{"formula": "Cs2Cd3Te4", "sg": "Ibam", "xc": "hybrid DFT (HSE06)", "computed VBM–CBM gap [eV]": 2.49, "measured": "band gap = 2.45 eV (direct)"}
{"formula": "BaAg2SiSe2S2", "sg": "C2", "xc": "r²SCAN+rVV10", "E_hull [meV/atom]": 12, "cohesive energy Ec [eV/atom]": 4.11, "D_calc [g/cc]": 5.17}
{"formula": "Ag4Sb3Se8", "sg": "R-3m", "xc": "r²SCAN+rVV10", "DOS at the Fermi level (SOC included) [per eV per atom]": 0.61}
{"formula": "Ra2CrNbO6", "sg": "Fm-3m", "xc": "r²SCAN+U", "E_hull [meV/atom]": 26, "D_calc [g/cc]": 8.44, "heat of formation with spin-orbit effects included [eV/atom]": -2.983}
{"formula": "MgInGa6", "sg": "Pmm2", "xc": "DFT (r2SCAN)", "width of the photon-energy range with hyperbolic dispersion [eV]": 0.00, "average imaginary part of the interband relative permittivity (800–2500 nm)": 96}
{"formula": "Sc2Pt3Cu2", "sg": "C2/m", "xc": "DFT (r2SCAN)", "plasma frequency ωp [eV]": 4.79, "Fermi velocity vF (rms) [×10⁵ m/s]": 5.75, "resistivity–mean free path product (ρλ) [×10⁻¹⁶ Ω m²]": 13.0, "lowest plasma frequency ωp [eV]": 4.03, "largest intraband plasma frequency [eV]": 5.59, "resistivity–mean free path product along the best axis [×10⁻¹⁶ Ω m²]": 9.76}
{"formula": "Mg(NH3)(H5BN)2", "sg": "P21/c", "xc": "r²SCAN+rVV10", "electron effective mass [m0]": 1.40}
{"formula": "CuSe3I", "sg": "R-3m", "xc": "r²SCAN+rVV10", "average QTAIM atomic volume of Cu [Å³]": 15.0, "average QTAIM atomic volume of Se [Å³]": 26.8, "average QTAIM atomic volume of I [Å³]": 39.4}
{"formula": "tetragonal strontium disilicide", "xc": "DFT (r2SCAN)", "modulus of rigidity (G) [GPa]": 42.0, "elastic modulus [GPa]": 101, "ν": 0.21, "D_calc [g/cc]": 3.50, "bulk modulus [GPa]": 56.5, "elastic anisotropy (universal index)": 0.34, "measured": "density = 3.51 g/cm³ (α-ThSi2 type, high-pressure high-temperature synthesised form, X-ray diffraction); SrSi2 (SrSi2 type, P4332): bulk modulus = 50.3 GPa"}
{"formula": "AuSiAs", "sg": "R3m", "xc": "DFT (r2SCAN)", "E_hull [meV/atom]": 74, "cohesive energy Ec [eV/atom]": 3.76, "D_calc [g/cc]": 7.33, "heat of formation with spin-orbit effects included [eV/atom]": -0.090}
{"formula": "Hf5Ru6Ga", "sg": "Immm", "xc": "DFT (r2SCAN)", "bare Drude plasma energy [eV]": 3.73, "unscreened plasma energy (minimum over polarisation directions) [eV]": 3.53, "lowest bulk plasmon energy [eV]": 15.39, "solar absorptance of an opaque sample [%]": 49, "visible light transmittance of a 10 nm film [%]": 22, "width of the photon-energy range with hyperbolic dispersion [eV]": 0.00}
{"formula": "Ti3Pt4As4", "sg": "I-42m", "xc": "DFT (r2SCAN)", "modulus of rigidity (G) [GPa]": 44.1, "elastic modulus [GPa]": 120, "ν": 0.36, "D_calc [g/cc]": 9.77, "bulk modulus [GPa]": 141, "elastic anisotropy (universal index)": 0.82}